amorphous HfAl2O5, one H2 molecule | r2SCAN on r2SCAN+rVV10 geometries (remark: not checked against measurements; a learned potential made the glass; for the intact gas, which may also react with the glass) | solution energy at the lowest site (from the free gas, negative if bound, median over 5 cells): 0.36 eV
niobium(IV) carbide (Fm-3m, #225), gold diffusion by exchange with a vacancy, on the Nb sublattice, in a pair with one Nb vacancy | PBEsol on r2SCAN geometries (remark: the same calculation in r2SCAN missed its lab check; the ideal crystal is unstable in this method; an upper bound) | activation energy of diffusion at a fixed vacancy concentration: 2.34 eV
amorphous oxide of Ga and Zn in the atomic ratio 5:1, Ga atom (neighbours O at 1.88, 1.93, 2.04 and 2.19 Å; H at 1.71 Å; nearest metal Ga at 2.67 Å; 1.71 Å from the defect) at an O vacancy holding one H (charge 0; as H on metal; the missing O was bonded to 2 Ga and 1 Zn; nearest metals Ga at 1.8 Å, Zn at 2.0 Å, Ga at 2.2 Å, Ga at 2.6 Å and Ga at 2.8 Å) | LAK on r2SCAN geometries (remark: a learned potential made the glass; it may ionize in a larger cell; this form is never the stable one in HSE06) | net s spin on the atom (in its PAW sphere): 0.019 electrons | net p spin on the atom (in its PAW sphere): 0.021 electrons | net d spin on the atom (in its PAW sphere): 0.013 electrons
clean monoclinic ZrO2(-111) surface, N atom (bonded to 2 C and Zr; one of 2 alike) of intact adsorbed Zr(NMe2)4, coverage 0.75 × 10¹⁴ cm⁻² | PBEsol ΔSCF on r2SCAN+rVV10 geometries (remark: not checked against measurements; at best metastable, as a reacted form is lower) | core-level N 1s binding-energy shift (relative to N bonded to 2 C and Zr in gaseous Zr(NMe2)4): -0.50 eV
diffusion of the Si self-interstitial along the coincidence interface of B20 CoSi(001) with TiN(001), 4:9 lattice match, 0° rotation, strains of -2.4% and -2.4% in TiN | PBEsol (remark: the same calculation in r2SCAN missed its lab check; an idealized interface; not relaxed in its magnetic state; the defect's lowest form includes an antisite, and might come apart; the interface was relaxed in a higher electronic state) | migration barrier in the easiest direction minus the bulk's: 0.79 eV | migration barrier in the easiest direction minus the bulk's, plus the segregation energy: -3.84 eV
the aqueous equilibrium [Bi(C2O4)(H2O)6]⁺ + C2O4²⁻ ⇌ [Bi(C2O4)2(H2O)3]⁻ + 3 H2O, ligand, in any protonation state: oxalate | DLPNO-CCSD(T)/CBS//B3LYP-D4 plus ωB97M-V/SMD solvation with no outer waters (remark: the same calculation in ωB97M-V/SMD missed its lab check; the method's mean absolute error on like measurements is 9.5 log units) | log10 of the binding constant at 25 °C: 18.0
MgZnO2 (Pmc2₁) with 6.25% Ce substitution for Zn (1.3×10²¹ cm⁻³), ordered alloy, periodically repeated neutral dopants, lattice constants fixed at the undoped r2SCAN values, no SOC | TASK on r2SCAN geometries (remark: the same calculation in HSE06 missed its lab check; the mass is rough, as the band is strongly mixed) | optical effective mass of the electrons: 0.622 m_e | unscreened plasma energy: 1.71 eV
(2×1)-reconstructed Si(100) surface with each dimer atom capped by a single I, etch step (*Si)2(*SiI)SiI + Cl2(g) → (*Si)2SiICl + *SiICl (Cl2 breaking the Si-Si dimer bond), cell area 1.18 nm² | HSE06-D3(BJ)//r2SCAN+rVV10 (remark: includes the strain of a crowded layer; its k-points omit Γ, so the gap may be too wide) | calculated gap of the thin slab with its surface states (before the step): 1.85 eV | highest occupied level of the slab (before the step, relative to vacuum): -5.86 eV | lowest unoccupied level of the slab (before the step, relative to vacuum): -4.02 eV | calculated gap of the thin slab with its surface states (with the products adsorbed): 1.80 eV
amorphous Ga-Zn oxide (Ga:Zn = 1:1), O atom (neighbours Ga at 1.84 Å (which has 4 O), Ga at 1.84 Å (4 O), Zn at 2.01 Å (4 O)), defect-free, quenched sample 8, 1 eV broadening, energy scale calibrated to ZnO's measured peak | r2SCAN with half a core hole (remark: such values missed their lab check; a learned potential made the glass) | onset of the O K-edge absorption (where the cross-section reaches 0.25 Mb): 532.75 eV | centroid of the O K-edge absorption (over 528 to 548 eV): 539.11 eV | peak energy of the O K-edge absorption (the only peak): 537.4 eV
LaCl3(10-10) surface, reaction La(dmae)2* + Cl* + Hdmae(g) → La(dmae)3* + HCl(g) (dmae = 2-dimethylaminoethoxide) at a top La atom (originally bonded to 8 Cl), 1.96 nm² supercell | r2SCAN+rVV10 (remark: not checked against measurements) | reaction energy of the ligand's uptake: 0.47 eV
low-density non-crystalline InGaZnO4 (mass density 5.24 g/cm³), O atom (neighbours Ga at 1.83 Å (which has 4 O), Zn at 1.88 Å (3 O), Zn at 1.90 Å (3 O); 3.28 Å from the defect) at an O vacancy (charge 0; the missing O was bonded to 1 In and 2 Zn; nearest metals In at 1.7 Å, Zn at 1.7 Å, Zn at 2.9 Å, Ga at 3.1 Å and Ga at 3.3 Å) | r2SCAN with a full core hole (remark: such values missed their lab check; a learned potential made the glass) | shift of the onset of the O K-edge absorption (relative to the same atom without the defect): 0.49 eV | shift of the centroid of the O K-edge absorption (relative to the same atom without the defect): 0.07 eV
hydroxyl-covered monoclinic HfO2(-111) with OH densities of 2.3 nm⁻² (terminal) and 2.3 nm⁻² (bridging), surface O atom (bonded to W of the adsorbate; accepting an H bond from O; 0.7 Å above the adsorbate-free surface's top heavy atom) beside the adsorbed product of the step O-H* + WCl5 → O-WCl4* + HCl, coverage 0.76 × 10¹⁴ cm⁻² | HSE06 ΔSCF on r2SCAN+rVV10 geometries (remark: its lab check passed, but had no case like this; the product may have lower forms) | core-level O 1s binding energy (from the vacuum level of the adsorbate-free surface, calibrated to one measured line): 536.26 eV | core-level O 1s binding-energy shift (relative to the substrate's own line): 1.07 eV
vapor-phase conversion of W(CO)5 into WH(SH)(CO)5 via H2S oxidative addition | ωB97X-D3(BJ) | Hirshfeld charge on the W in the first reactant: 0.13 e | S-H distance (reacting bond in the second reactant): 1.34 Å | S-H Mayer bond order (reacting bond in the second reactant): 0.99 | Hirshfeld charge on the S in the second reactant: -0.13 e
sapphire (aluminium oxide), Au_Al defect, charge +1, spin 1/2, about C1 symmetry, nucleus: O with 3 Al at 1.82 to 1.95 Å and 1 Au at 2.10 Å, 2.1 Å from the atom with the most spin | HSE06 | isotropic ¹⁷O hyperfine coupling a: -82.4 MHz | axial ¹⁷O hyperfine coupling b (A∥ = a + 2b): -37.4 MHz | quadrupole coupling eQVzz/h of ¹⁷O: -4.12 MHz | field-gradient asymmetry η: 0.74 | net spin on the atom (in its Voronoi cell): 0.210 electrons | net s spin on the atom (in its PAW sphere): 0.011 electrons
amorphous oxide of In and Ga in the atomic ratio 2:1, O atom (bonded to 3 In and 1 Ga; 3.06 Å from the defect) at an O vacancy holding one H (charge -1; as H on metal; the missing O was bonded to 2 In and 2 Ga; nearest metals In at 1.6 Å, In at 2.0 Å, Ga at 2.2 Å, Ga at 3.0 Å and Ga at 3.3 Å) | HSE06 on r2SCAN geometries (remark: such values missed their lab check; a learned potential made the glass; it may ionize in a larger cell; metals trap two of the electrons, and in HSE06 such forms are almost never as stable as charge +1; includes a lasting rearrangement of the glass) | quadrupole coupling C_Q of ¹⁷O: 2.96 MHz
reaction Ru(C6H6)(chd)* → Ru(C6H6)* + chd* on Al-terminated RuAl(100) precovered with 4.3 C2H5 per nm², 1.61 nm² cell, chd: 1,3-cyclohexadiene | r2SCAN+rVV10//rev-vdW-DF2 (remark: the same calculation in rev-vdW-DF2 missed its lab check on clean surfaces' barriers; only an estimate, as no saddle converged) | activation barrier from the adsorbed reactant: 5.55 eV | energy of the transition state relative to the gas-phase reactant: 4.90 eV
gas-phase reaction of VCl4 with (CH3)2NNH2 to form V(CH3N(CH3)NH)Cl3 by proton transfer and HCl elimination | transition-state theory with Eckart tunneling on r2SCAN-D4//ωB97X-D3(BJ) (remark: the same calculation in ωB97M-V missed its lab check on rates; overstated, as the saddle lies below the reactants) | log10 of the rate constant in cm³ molecule⁻¹ s⁻¹ (100 °C, high-pressure limit): -11.6 | log10 of the rate constant in cm³ molecule⁻¹ s⁻¹ (200 °C, high-pressure limit): -12.3 | log10 of the rate constant in cm³ molecule⁻¹ s⁻¹ (300 °C, high-pressure limit): -12.7 | log10 of the rate constant in cm³ molecule⁻¹ s⁻¹ (400 °C, high-pressure limit): -13.0
amorphous 10:1:1 indium-gallium-zinc oxide, In atom (neighbours O at 2.12, 2.14, 2.15, 2.18, 2.30 and 2.33 Å; nearest metal Zn at 2.93 Å; 3.96 Å from the defect) at an O vacancy (charge +2; the missing O was bonded to 4 In; nearest metals In at 2.1 Å, In at 2.2 Å, In at 2.5 Å, In at 2.7 Å and In at 3.0 Å) | HSE06 ΔSCF on r2SCAN geometries (remark: not checked against measurements; a learned potential made the glass; includes a lasting rearrangement of the glass; without the cell's charged background, about 0.2 eV higher per unit of positive charge) | core-level In 3d binding-energy shift (relative to its element's mean in the defect-free film): -0.22 eV
an O vacancy with added H and F near the interface of amorphous SiO2 on amorphous InGaZnO4, 1.2 Å into the amorphous InGaZnO4 from interface 2 | TASK (remark: one site in one model; shallow levels aren't counted) | stable charge with the Fermi level at the VBM of amorphous InGaZnO4: 2 e | stable charge with the Fermi level at the CBM of amorphous InGaZnO4: 0.00 e
P21/c-phase ZrO2 with 6.25% of the cation sites taken by Sc and 3.12% of the anion sites taken by Cl, σ = 0, single SQS configuration, Zr30Sc2O62Cl2 | HSE06 on r2SCAN+rVV10 geometries (remark: not checked against measurements) | calculated band gap (counting any defect levels): 5.23 eV
trivalent carbon defect bonded to three silicon atoms near the interface of SiO2 on the polar faces of 4H-SiC, 0.8 Å into the 4H-SiC from interface 2, the C face, (000-1), of 4H-SiC against SiO2, total charge 0, reaction: C-H + H2O → C-OH + H2 | RPBE (remark: one path at one site in one model; not checked against measurements) | energy of the initial state relative to the neutral passivated site alone and H2O in the gas: 0.20 eV | energy of the transition state relative to the neutral passivated site alone and H2O in the gas: 6.39 eV | energy of the final state relative to the neutral passivated site alone and H2O in the gas: 2.59 eV
atomic nitrogen adsorbate on unpassivated GaSb(110), coverage of 0.63 × 10¹⁴ cm⁻² | r2SCAN+rVV10 (remark: a bond of the surface opens) | shortest bond from adsorbate N to surface Sb: 2.04 Å | shortest bond from adsorbate N to surface Ga: 1.88 Å
N(CH3)2* dissociation to CH3NCH2* and H* on Mo/Si-terminated t-MoSi2(110) | harmonic transition-state theory on RPBE//rev-vdW-DF2 | log10 of the forward rate constant in s⁻¹ (200 °C): 2.5 | log10 of the forward rate constant in s⁻¹ (300 °C): 4.1 | log10 of the forward rate constant in s⁻¹ (400 °C): 5.3 | log10 of the backward rate constant in s⁻¹ (300 °C, per site at unit coverages): 4.4
Ru(0001) with 0.25 ML of O in hcp hollows, (2×2), band of the antisymmetric Ru-O stretch of O bonded to Hf and three Ru (2 modes per cell) at the reacting site after the step Hf(NMe2)4 → Hf(NMe2)3* + NMe2*, 1.0 nm² surface cell | rev-vdW-DF2 (remark: such values missed their lab check in r2SCAN+rVV10; the product may have lower forms) | harmonic wavenumber (intensity-weighted mean): 353 cm-1
vacancy-compensated Mg-doped Pca2₁ Hf0.25Zr0.75O2, Mg on 3.12% of cation sites and vacancies on 1.56% of O sites, stress-free boundary conditions, one quasirandom Zr24Hf7MgO63 simulation cell, whole-cell polarization switching that swaps polar and spacer layers | r2SCAN+rVV10 (remark: not checked against measurements) | switching barrier: 47.5 meV per formula unit | energy of the reversed state relative to the start, with the dopants left in place: 17.7 meV per formula unit | spontaneous polarization (half the charge switched along c): 50.3 μC/cm²
amorphous oxide of Ga and Zn in the atomic ratio 1:2, Ga atom (with a share of the trapped electrons; neighbours O at 1.93, 1.96 and 2.01 Å; nearest metal Zn at 2.57 Å; 1.7 Å from the defect) at an O vacancy holding one H (charge -1; as H on metal; the missing O was bonded to 1 Ga and 3 Zn; nearest metals Zn at 1.3 Å, Ga at 1.7 Å, Zn at 2.0 Å, Zn at 2.1 Å and Zn at 3.2 Å) | r2SCAN (remark: such values missed their lab check; a learned potential made the glass; it may ionize in a larger cell; metals trap two of the electrons, and in HSE06 such forms are almost never as stable as charge +1) | quadrupole coupling C_Q of ⁷¹Ga: -28.0 MHz | field-gradient asymmetry η: 0.42
InAl3As4 (P-43m), W on In's site, an ordered alloy | HSE06 | emission width at 300 K (hole capture at charge 0): 0.24 eV
amorphous 2:1:3 indium-gallium-zinc oxide, Zn atom (bonded to 4 O at 1.90 to 2.10 Å), melt-quench model no. 4, without defects | HSE06 on r2SCAN geometries (remark: such values missed their lab check; a learned potential made the glass) | quadrupole coupling C_Q of ⁶⁷Zn: -27.5 MHz
beta-gallia, Zn_Ga-Li_Ga associate, charge 0, spin 1/2, on the Ga site with 4 O at a mean 1.84 Å and the Ga site with 4 O at a mean 1.84 Å, about C1 symmetry, nucleus: Ga with 6 O at 1.94 to 2.09 Å, 1.98 Å from the atom with the most spin | PBEsol on HSE06 geometries (remark: the isotropic part lacks core polarization) | isotropic ⁶⁹Ga hyperfine coupling a: -49.0 MHz | axial ⁶⁹Ga hyperfine coupling b (A∥ = a + 2b): 0.44 MHz
amorphous 3:1:2 indium-gallium-zinc oxide, O atom (bonded to 1 In, 1 Ga and 1 Zn; 2.91 Å from the defect) at an O vacancy holding one H (charge -1; as H on metal; the missing O was bonded to 1 In and 3 Zn; nearest metals Zn at 1.7 Å, Zn at 1.9 Å, In at 2.0 Å, Zn at 2.1 Å and Zn at 3.3 Å) | HSE06 on r2SCAN geometries (remark: such values missed their lab check; a learned potential made the glass; it may ionize in a larger cell; metals trap two of the electrons, and in HSE06 such forms are almost never as stable as charge +1) | quadrupole coupling C_Q of ¹⁷O: 6.10 MHz
P21/c Hf0.5Zr0.5O2 with 6.25% of the cations replaced by Li, charge-balanced by O vacancies at 4.69% site concentration, σ = 0, single SQS configuration, Hf15Zr15Li2O61 | r2SCAN+rVV10 (remark: not checked against measurements; the polar phase is strongly distorted) | energy relative to the polar Pca21 phase: -30.3 meV per formula unit
α-quartz silicon dioxide (P3221, #154), O_i-Ge_Si associate, most stable configuration of each charge state | DD-r2SCAN (remark: not checked against measurements) | lowest principal value of the elastic dipole (positive if it expands the crystal) (charge -2, Fermi level at the valence band top): 0.5 eV | middle principal value of the elastic dipole (positive if it expands the crystal) (charge -2, Fermi level at the valence band top): 10.1 eV | highest principal value of the elastic dipole (positive if it expands the crystal) (charge -2, Fermi level at the valence band top): 12.5 eV